[r2SCAN+rVV10] α-cristobalite SiO2(101) with 4.9 single silanols per nm², band of the antisymmetric Si-C stretch of CH3 bonded to Si (mixed with the rock of CH3 bonded to Si; skeletal bend at Si bonded to two C, N and O; one mode per cell) at the reacting site after the step O-H* + SiMe2(NMe2)2 → O-SiMe2(NMe2)* + HNMe2, 1.6 nm² cell (remark: not checked against measurements; the product may have lower forms): IIR per cell (E ⊥ surface) = 8.8 km/mol
[GGA-PBEsol] clean Si(001)-2×1, band of the Si-Si stretch of SiH2 bonded to Cl and Si (mixed with the motion of the slab's own bonds; one mode per cell) at the reacting site after the step SiH3Cl(g) → SiH2Cl* + H* (at the two atoms of one dimer (bare Si and bare Si)), 2.4 nm² cell (remark: not checked against measurements; the product may have lower forms): IIR per cell (E ⊥ surface) = 0.1 km/mol
[GGA-PBEsol] (0001) face of beta-Si3N4 carrying 6.0 NH2 sites and 6.0 NH sites per nm², band of the bend of NH bonded to two Si (the lower in wavenumber of 2 such; 2 modes per cell) at the reacting site before the step N-H* + MoF6 → N-MoF5* + HF, computational cell 1.5 nm² in area (remark: not checked against measurements; rough, from few k-points): IIR per cell (in-plane, x + y) = 57 km/mol
[r2SCAN+rVV10] (-111) facet of monoclinic HfO2 hydroxylated to 2.3 terminal and 2.3 bridging OH sites per nm², band of the bend of OH bonded to two Hf (the 3rd highest in wavenumber of 4 such; one mode per cell) at the reacting site before the step (O)2HfCl2* + H2O → (O)2HfCl(OH)* + HCl (earlier: HfCl4 binds at O-H and loses Cl as HCl, then the grafted group loses Cl as HCl to another O-H), computational cell 1.3 nm² in area (remark: not checked against measurements): IIR per cell (E ⊥ surface) = 21 km/mol
[GGA-PBEsol] chlorine-terminated Si0.5Ge0.5(100) (2×1 reconstruction, one chlorine atom at each end of every dimer), band of the Ge-Cl stretch of Cl bonded to Ge (4 modes per cell), computational cell 1.2 nm² in area (remark: not checked against measurements; one random arrangement of the alloy): IIR per cell (E ⊥ surface) = 21 km/mol
[r2SCAN+rVV10] hydroxylated cubic bixbyite In2O3(111) at a bridging OH coverage of 3.4 per nm², band of the antisymmetric C-H stretch of CH3 bonded to Si (6 modes per cell) at the reacting site after the step O-H* + SiMe3(NMe2) → O-SiMe3* + HNMe2, computational cell 1.8 nm² in area (remark: not checked against measurements; noisy force constants; the product may have lower forms): IIR per cell (E ⊥ surface) = 32 km/mol
[rev-vdW-DF2] hydroxylated α-Al2O3(0001) slab bearing 15.3 bridging OH per square nanometer of surface, band of the O-H stretch of weakly hydrogen-bonded OH bonded to two Al (3 modes per cell) at the reacting site after the step O-H* + HfCl4 → O-HfCl3* + HCl, computational cell 1.4 nm² in area (remark: not checked against measurements; the product may have lower forms): IIR per cell (E ⊥ surface) = 250 km/mol
[rev-vdW-DF2] hydroxylated wz-ZnO(0001) with 5.6 OH per nm² in bridging positions, band of the bend of OH bonded to three Zn (the higher in wavenumber of 2 such; one mode per cell) at the reacting site after the step O-H* + MoO2Cl2 → O-MoO2Cl* + HCl, computational cell 1.1 nm² in area (remark: not checked against measurements; the slab has an unscreened polarization field; the product may have lower forms): IIR per cell (E ⊥ surface) = 0.1 km/mol
[GGA-PBEsol] Ge(100)-2×1 saturated with one OH and one H per dimer (OH groups aligned on one side of the row), band of the rock of CH3 bonded to N (the lower in wavenumber of 2 such; 3 modes per cell) at the reacting site after the step O-H* + Hf(NEtMe)4 → O-Hf(NEtMe)3* + HNEtMe, computational cell 1.3 nm² in area (remark: not checked against measurements; the product may have lower forms): IIR per cell (E ⊥ surface) = 6.2 km/mol
[GGA-PBEsol] bare Co(0001), band of the S-C stretch of CH2 bonded to C and S (mixed with the skeletal bend at CH2 bonded to C and S; one mode per cell) at the reacting site after the step EtSH → SEt* + H* (EtSH dissociates at a bond to H), 0.8 nm² cell (remark: not checked against measurements; the product may have lower forms): IIR per cell (E ⊥ surface) = 0.8 km/mol
[GGA-PBEsol] amorphous Ta2O5 with 4.7 OH per nm², band of the bend of OH bonded to Ta (the highest in wavenumber of 3 such; one mode per cell), 1.3 nm² cell (remark: not checked against measurements; one small patch, and a learned potential made the glass): IIR per cell (E ⊥ surface) = 73 km/mol
[rev-vdW-DF2] amorphous InGaZnO4 surface with 6.9 OH groups per nm², band of the O-H stretch of hydrogen-bonded OH bonded to In and Zn (one mode per cell), computational cell 1.2 nm² in area (remark: not checked against measurements; one small patch, and a learned potential made the glass): IIR per cell (E ⊥ surface) = 9.1 km/mol
[GGA-PBEsol] bare GaAs(110), band of the Hf-Cl stretch of Cl bonded to Hf (the higher in wavenumber of 2 such; one mode per cell) at the reacting site after the step HfCl4 → HfCl3* + Cl*, computational cell 1.4 nm² in area (remark: not checked against measurements; the product may have lower forms; rough, from few k-points): IIR per cell (in-plane, x + y) = 34 km/mol